| Formula | Symmetry | Theory | ΔH_f [eV/atom] |
|---|---|---|---|
| Li5AlTe4 | P21/m | PBE+D3 | -0.9 |
| tetragonal Ba1 Ga1 Sn1 | I41md, #109 | DFT (r2SCAN) | -0.6 |
| U4O4Te3 | I4/mmm | DFT (r2SCAN) | -2.6 |
| orthorhombic Au4 La1 Si2 | Cmmm, #65 | DFT (r2SCAN) | -0.5 |